First-principles data

r²SCAN+rVV10 run on unpassivated TiN(111) terminated by Ti, etch step NF3(g) → 3 F (each on 3 Ti) + N (on 3 Ti) (NF3 breaking its N-F bond), 0.93 nm² cell (remark: not checked against measurements; no saddle was found; r2SCAN+rVV10's magnetism here may be an artefact) finished: reaction barrier with respect to the path's starting point = 0.00 eV
HSE06-D3(BJ)//r²SCAN+rVV10 run on otherwise clean GaAs(001)-c(4×4)α, reaction H2(g) + CH3* → H* + CH4(g) (exchange with a surface group; the molecule's H atom bonds to the surface group's C atom, and the rest of the molecule stays on the surface) at a surface Ga atom, a neighbouring As bears H, the dimer is the middle one of its block, 1.28 nm² cell (remark: not checked against measurements) finished: forward reaction barrier from the adsorbed state = 1.73 eV, energy of the transition state above the separated reactants = 1.65 eV, E_b,rev referenced to the adsorbed products = 1.22 eV, energetic span of the reaction path, desorption included (largest rise from any state to a later one) = 1.73 eV
rev-vdW-DF2//r²SCAN+rVV10 run on amorphous Ta2O5 surface bearing 4.7 OH groups per nm², reaction O-Hf(NMe2)3* + H2O → O-Hf(NMe2)2(OH)* + HNMe2 (co-reactant's ligand exchange; following O-H* + Hf(NMe2)4 → O-Hf(NMe2)3* + HNMe2; the grafted Hf is bonded to one O and one OH of the surface), 1.27 nm² cell (remark: r2SCAN+rVV10 missed its lab check on barriers; a barrierless path may exist; a lower path may exist; one patch of a glass that a learned potential made; the starting surface has a lower form) finished: forward reaction barrier from the adsorbed state = 0.00 eV, energy of the transition state above the separated reactants = -0.67 eV
HSE06-D3(BJ)//r²SCAN+rVV10 run on hydroxylated β-Ga2O3(010), with 5.8 terminal OH and 5.8 bridging OH per nm², reaction O-H* + O-GaCl2* → (O)2GaCl* + HCl (later ligand exchange; following O-H* + GaCl3 → O-GaCl2* + HCl; the grafted Ga is bonded to one O and two OH of the surface), 1.37 nm² cell (remark: r2SCAN+rVV10 missed its lab check on barriers; a lower path may exist; the saddle may be that of another motion) finished: forward reaction barrier, E_a,fwd = 1.46 eV, E_b,rev referenced to the adsorbed products = 0.09 eV, energetic span of the reaction path, desorption included (largest rise from any state to a later one) = 1.77 eV
HSE06-D3(BJ)//r²SCAN+rVV10 run on otherwise clean Si(001)-(2×1) with one subsurface C atom directly below the reaction site, reaction BH2* → BH* + H* (decomposition of an adsorbed fragment; the group's H moves to a surface Si atom that is three or more bonds from its site, and its B atom bonds to a surface Si atom that is two bonds from its site) at the two atoms of one dimer (Si-BH2 and Si-H), 2.36 nm² cell (remark: r2SCAN+rVV10 missed its lab check on barriers; may be too high, as neighbouring dimers tilt alike at a saddle; the surface rearranged as it relaxed) finished: forward reaction barrier, E_a,fwd = 0.93 eV
HSE06-D3(BJ)//r²SCAN+rVV10 run on α-cristobalite SiO2(101) with single silanols (one OH per surface Si) at 4.9 per nm², reaction O-Fe(iPr-amd)* + HCOOH → O-Fe(O2CH)* + HiPr-amd (co-reactant's ligand exchange; following O-H* + Fe(iPr-amd)2 → O-Fe(iPr-amd)* + HiPr-amd; the grafted Fe is bonded to one O and one OH of the surface; iPr-amd = N,N'-diisopropylacetamidinato), 1.63 nm² cell (remark: r2SCAN+rVV10 missed its lab check on barriers; a lower path may exist) finished: forward reaction barrier from the adsorbed state = 0.12 eV, energy of the transition state above the separated reactants = -0.60 eV, E_b,rev referenced to the adsorbed products = 0.56 eV, energetic span of the reaction path, desorption included (largest rise from any state to a later one) = 1.34 eV
rev-vdW-DF2//r²SCAN+rVV10 run on H-terminated GaN(0001) apart from the reaction site, reaction N2H4(g) + CH3* → N2H3* + CH4(g) (exchange with a surface group; the molecule's H atom bonds to the surface group's C atom, and the rest of the molecule stays on the surface) at a surface Ga atom, H on three top atoms in four, a neighbouring Ga bears H, 1.05 nm² cell (remark: not checked against measurements) finished: forward reaction barrier from the adsorbed state = 1.40 eV, energy of the transition state above the separated reactants = -0.65 eV, E_b,rev referenced to the adsorbed products = 1.01 eV
HSE06-D3(BJ)//r²SCAN+rVV10 run on Si0.5Ge0.5(100)-(2×1), with one H on each dimer atom, etch step (*Ge)2(*SiH)Ge• + CH2F2(g) → (*Ge)2(*SiH)GeF + CH2F(g) (the dangling bond taking F from CH2F2), 1.22 nm² cell (remark: this method missed its lab check on barriers; one random arrangement of the alloy; semilocal DFT tends to lower or remove radicals' barriers) finished: ΔE‡ relative to the adsorbed reactants = 1.46 eV, ΔE_TS vs. isolated reactants = 1.28 eV, reverse activation barrier with respect to the adsorbed final state = 1.05 eV, overall reaction barrier, taken as the greatest climb from any state to a later one on the energy profile including desorption = 1.46 eV
rev-vdW-DF2//r²SCAN+rVV10 run on clean Co(0001), reaction WF6 → WF5* + F* (dissociative adsorption), 0.84 nm² cell (remark: r2SCAN+rVV10 missed its lab check on barriers; a higher saddle may lie on the way; the saddle covers only a later part of the step) finished: barrier height with respect to the start of the path = 0.03 eV, energy of the transition state above the separated reactants = -0.14 eV, overall reaction barrier, maximum energy rise from any state to a subsequent state = 0.03 eV
RPBE//r²SCAN+rVV10 run on clean bixbyite Y2O3(111), ligand transfer O* + CCl4 → O-CCl3* + Cl*, which hands Cl to a top Y atom (originally bonded to 5 O), 1.94 nm² cell (remark: not checked against measurements; a lower path may exist; the ligand ends on another atom) finished: intrinsic barrier from the adsorbed state = 0.35 eV, ΔE_TS (relative to the separated reactants) = 0.41 eV, reverse barrier = 3.19 eV, overall activation energy, taken as the largest climb from any state to a later one = 0.41 eV
rev-vdW-DF2//r²SCAN+rVV10 run on hydroxylated wz-ZnO(0001) with 5.6 bridging OH per nm², reaction OH* + EtOH → OEt* + H2O (surface group's replacement), 1.08 nm² cell (remark: not checked against measurements; a barrierless path may exist; a higher saddle may lie on the way; a lower path may exist; the polar slab has an unscreened field; the product isn't quite the equation's; the saddle covers only a later part of the step) finished: barrier height with respect to the start of the path = 0.08 eV, energy of the transition state above the separated reactants = -1.07 eV, energetic span of the reaction path, desorption included (largest rise from any state to a later one) = 1.04 eV
HSE06-D3(BJ)//r²SCAN+rVV10 run on bare monoclinic ZrO2(-111), ligand transfer O* + TiF4 → O-TiF3* + F*, which hands F to a top Zr atom (originally bonded to 6 O), 1.33 nm² cell (remark: not checked against measurements) finished: intrinsic barrier from the adsorbed state = 0.36 eV, ΔE_TS (relative to the separated reactants) = -2.58 eV, reverse barrier = 0.24 eV, overall activation energy, taken as the largest climb from any state to a later one = 0.36 eV
rev-vdW-DF2//r²SCAN+rVV10 run on otherwise H-covered Si(001)-2×1, reaction GeH3C4H9(g) → GeH2C4H9* + H* (dissociative adsorption) at neighbouring atoms of two dimers in one row (bare Si and bare Si), 2.36 nm² cell (remark: r2SCAN+rVV10 missed its lab check on barriers; the saddle may be that of another motion) finished: forward reaction barrier from the adsorbed state = 0.07 eV, energy of the transition state above the separated reactants = -0.64 eV, reverse barrier = 2.14 eV, overall reaction barrier, maximum energy rise from any state to a subsequent state = 0.07 eV
HSE06-D3(BJ)//r²SCAN+rVV10 run on anatase TiO2(001) surface hydroxylated with 4.7 singly coordinated (terminal) OH per nm², reaction O-H* + Ti(C5Me5)(OMe)3 → O-Ti(C5Me5)(OMe)2* + MeOH (first ligand exchange), 1.28 nm² cell (remark: r2SCAN+rVV10 missed its lab check on barriers; a lower path may exist) finished: forward reaction barrier from the adsorbed state = 0.54 eV, energy of the transition state above the separated reactants = -1.00 eV, E_b,rev referenced to the adsorbed products = 0.14 eV, energetic span of the reaction path, desorption included (largest rise from any state to a later one) = 0.83 eV
HSE06-D3(BJ)//r²SCAN+rVV10 run on β-Si3N4(0001) with 6.0 NH2 and 6.0 NH per nm², reaction Ga-N-H* + SiH2Cl2 → Ga-N-SiH2Cl* + HCl (next cycle's ligand exchange; following N-H* + GaMe3 → N-GaMe2* + CH4 and then N-GaMe2* + NH3 → N-GaMe(NH2)* + CH4 and then N-GaMe(NH2)* + NH3 → N-Ga(NH2)2* + CH4; the grafted Ga is bonded to one N and one NH2 of the surface), 1.50 nm² cell (remark: r2SCAN+rVV10 missed its lab check on barriers; a higher saddle may lie on the way) finished: barrier height ΔE‡ referenced to the adsorbed reactant state = 1.12 eV, ΔE_TS (vs. separated reactants) = -0.36 eV, barrier for the reverse step from an intermediate = 1.10 eV, overall barrier for reaction and desorption, taken as the largest uphill energy difference from any earlier to any later state = 1.33 eV
rev-vdW-DF2//r²SCAN+rVV10 run on Ge(100)-(2×1), with one OH and one H on each dimer, and every OH on the same side of the row, reaction O-H* + Sn(NMe2)4 → O-Sn(NMe2)3* + HNMe2 (first ligand exchange), 1.28 nm² cell (remark: r2SCAN+rVV10 missed its lab check on barriers) finished: forward reaction barrier from the adsorbed state = 0.05 eV, energy of the transition state above the separated reactants = -0.98 eV, E_b,rev referenced to the adsorbed products = 0.35 eV, energetic span of the reaction path, desorption included (largest rise from any state to a later one) = 0.33 eV
r²SCAN+rVV10 run on non-crystalline LaAlO3, reaction Al-O + H2 → Al-H + H-O of one molecule with one Al-O bond, at one 1.76 Å bond picked for a low transition state, with the attacked Al bonded to 4 O, and the leaving O to 1 Al and 3 La at angles of 84°, 123° and 131° to the bond (remark: barely checked against measurements; a learned potential made the glass; other bonds change too; probably about 0.2 eV too low, to judge by coupled cluster on molecules; the search is unsure in glasses with a metal; includes the molecule's move from another atom, where it may react more easily; the attacked bond doesn't fully break; a higher saddle may lie on the way) finished: barrier height from the molecule's lowest-energy configuration adjacent to the bond = 0.85 eV
r²SCAN+rVV10 run on RuAl(110) with 1.0 Br per nm² on its terrace, etch step *RuBr + *Br → RuBr2(g) (the Ru is an adatom, and takes Br from the terrace), 1.00 nm² cell (remark: not checked against measurements; a higher saddle may lie on the way; r2SCAN+rVV10's magnetism here may be an artefact) finished: ΔE‡ = 0.57 eV
r²SCAN+rVV10 run on bare (110) facet of GaP, etch step COF2(g) → COF (on 1 P) + F (on 1 Ga) (COF2 breaking its C-F bond), 1.25 nm² cell (remark: not checked against measurements; the path starts from an adduct; the saddle covers only a later part of the step) finished: intrinsic barrier from the adsorbed state = 0.08 eV, ΔE_TS (relative to the separated reactants) = -0.70 eV, overall activation energy, taken as the largest climb from any state to a later one = 0.08 eV
RPBE//r²SCAN+rVV10 run on amorphous HfO2 film surface carrying 6.7 fluorine atoms per nm², etch step *HfF5 + HF(g) → *HfF5-F + H (on 1 O) (HF splitting its H-F bond), at a site where one Hf atom starts bonded to F at 1.89, F at 2.06, F at 2.09, F at 2.15, F at 2.16, O at 1.96 Å, 1.19 nm² cell (remark: not checked against measurements; one patch of a glass that a learned potential made; one site of one small amorphous model; the surface is metastable, as it has a lower form) finished: intrinsic barrier from the adsorbed state = 0.41 eV, ΔE_TS (relative to the separated reactants) = 0.26 eV, reverse barrier = 0.44 eV
rev-vdW-DF2//r²SCAN+rVV10 run on otherwise clean (10-10)-oriented InN surface, reaction In(CH3)3(g) + NH2* → NH(In(CH3)2)* + CH4(g) (exchange with a surface group; the two bonds swap partners) at a surface In atom, a neighbouring N bears H, 1.61 nm² cell (remark: not checked against measurements; other bonds change too; the surface rearranged as it relaxed) finished: barrier height with respect to the start of the path = 1.60 eV, energy of the transition state above the separated reactants = -0.38 eV, E_b,rev referenced to the adsorbed products = 1.41 eV
PBE0-D3(BJ) on r²SCAN+rVV10 geometries run on amorphous Al3O3N, reaction Al-N + NH3 → Al-NH2 + H-N of one molecule with one Al-N bond, at the bond with the lowest transition state found (remark: barely checked against measurements; a learned potential made the glass; probably about 0.2 eV too low, to judge by coupled cluster on molecules; the search is unsure in glasses with a metal; the molecule may have easier ways to react; includes the molecule's move from another atom, where it may react more easily) finished: barrier height from the molecule's lowest-energy configuration adjacent to the bond = 0.07 eV
rev-vdW-DF2//r²SCAN+rVV10 run on monolayer MoS2 with a top-layer S vacancy fraction of 1/16, etch step COF2(g) → COF (near the surface, with no covalent bond to it) + F (on 3 Mo) (COF2 breaking its C-F bond), 1.40 nm² cell (remark: not checked against measurements) finished: ΔE‡ relative to the adsorbed reactants = 1.39 eV, ΔE_TS vs. isolated reactants = 1.17 eV, reverse barrier = 0.47 eV, effective barrier (largest energy rise from an earlier to a later state along the pathway) = 1.39 eV
RPBE//r²SCAN+rVV10 run on otherwise H-covered diamond(111), reaction H(g) + NH2* → NH* + H2(g) (abstraction by a radical) at a surface C atom, a neighbouring C bears H, 0.88 nm² cell (remark: r2SCAN+rVV10 missed its lab check on barriers) finished: forward reaction barrier from the adsorbed state = 0.21 eV, energy of the transition state above the separated reactants = 0.28 eV, E_b,rev referenced to the adsorbed products = 0.67 eV, energetic span of the reaction path, desorption included (largest rise from any state to a later one) = 0.28 eV